- Mg₂TiO₄ [Imma, orthorhombic], at p = 16 GPa: DFT (PBEsol) computed minimum direct band gap 3.465 eV
- Ge6TeSe3S2 [P1]: HSE06 hybrid DFT computed minimum direct band gap 0.414 eV
- SiC2N4 [Pn-3m], +3% biaxial strain in the (001) plane, other dimensions held: vdW-DF2 computed minimum direct band gap 3.737 eV
- Rb₂PbI₄ [C2/m, monoclinic]: mTASK computed minimum direct band gap 4.067 eV
- Cd₃HgS₃Te [P3m1, trigonal], at p = 4 GPa: HSE06 hybrid DFT computed minimum direct band gap 0.293 eV
- Bi₂O₃ [P6₃mc, hexagonal]: M08-HX computed minimum direct band gap 5.387 eV; vs observed: Bi2O3 (β, tetragonal, P-421c): band gap = 2.58 eV
- guanajuatite (Bi₂Se₃), shear strain of +2.25% between the [010] and [001] directions: HSE06 hybrid DFT computed minimum direct band gap 1.513 eV; vs observed: unstrained Bi2Se3 (tetradymite, R-3m): band gap = 0.27 eV (298 K)
- ScNi2TaO6 [R3]: HSE12s computed minimum direct band gap 5.724 eV, hole effective mass (harmonic mean over directions) 2.495 mₑ, largest local spin magnetic moment μ_spin 1.787 μ_B
- Sc₂VAsO₈ [Amm2, orthorhombic], (001) biaxial strain, ε = +0.75%: GW (G0W0 from PBEsol) computed minimum direct band gap 5.696 eV, median energy of optical transitions 10.19 eV
- B₂Al₃N₄P [I-4m2, tetragonal]: GW (G0W0 from HSE06) computed minimum direct band gap 2.628 eV
- CsBrF2 [R-3m]: HSE06 hybrid DFT computed minimum direct band gap 4.858 eV
- C₁₀H₁₂N₂O₈S₂ [P-1, triclinic]: r2SCANh computed minimum direct band gap 4.880 eV